Simulation summary

We ran PBE+D4 on AlGaIn₃Sb₅ [Cm, no. 8] and found that its average volume per atom is 33 A^3/atom.

We ran GGA-PBEsol on a (110)-oriented CrHfN₃Ti surface [I4mm, no. 107] (6.5 Å film) and found that its net magnetization is 0.4 μB per atom.

When the point defect S_{Br} (next to 8 Br, 1 Ce and 2 La) in Br₆CeLa [P-6, no. 174] (16.7% S) is calculated with GGA-PBE, the cell length c is 4.464 Å, the average distance from the dopant site to its 11 nearest neighbors is 3.368 Å and the ΔV_atom/V_atom is -5.547 %.

When a two-dimensional crystal of Se₄SnZr is calculated with PET-MAD-S 1.6 (machine-learned potential), the formation enthalpy is -0.9 eV per atom.

We ran PBE+D3(BJ) on AsGa₅InP₃Sb₂ [Pm, no. 6] and found that its formation enthalpy is -0.2 eV per atom.

We ran PBEsol0 on a neutral Ge-on-Sn antisite in Sn3Ge3N8 [R-3m] (28-atom cell) and found that its theoretical largest spacing between adjacent energy levels near the Fermi level is 2.432 eV and its theoretical energy gap between occupied and unoccupied states is 2.432 eV.

We ran GGA-PBE on a (100)-oriented alpha-PbO2-type O₂Sn surface [Pbcn, no. 60] (9.6 Å film) and found that its average nearest-neighbor distance ⟨d_NN⟩ is 2.040 Å, its vertical distance between the film's topmost and bottommost nuclei is 9.394 Å and its minimum interatomic distance is 1.986 Å.

We ran DFT-LDA on a (010)-oriented AlIn₂PSb₂ surface [Cm, no. 8] (8.8 Å film) (remark: doubtful: it includes the strain energy of another functional's geometry) and found that its surface energy γ is 0.6 J m⁻².

When the point defect In_{Cd} in wurtzite CdS [P6₃mc, no. 186] (1 in 18) is calculated with r²SCAN, the unit-cell parameter a is 4.176 Å, the cell length c is 6.812 Å, the average distance from the dopant site to its 4 nearest neighbors is 2.559 Å and the ΔV_atom/V_atom is 0.978 %.

We ran HSE on a (11-20)-oriented PbSnTe₂ surface [R-3m, no. 166] (6.9 Å film) (remark: doubtful: the step to a band edge, which was taken from another method's bands, may not hold here) and found that its theoretical band gap is 0.0 eV.

When AuCl₄K [I4/mcm, no. 140] is calculated with HSE06@PBE, the theoretical direct band gap is 2.856 eV.

When a neutral Cd vacancy (site 2 of 6) in Cd2SSe [P3m1] (36-atom cell) is calculated with BLYP (remark: doubtful), the net spin magnetic moment per cell is 0.363 Bohr magnetons and the largest local magnetic moment (spin contribution) is 0.082 Bohr magnetons.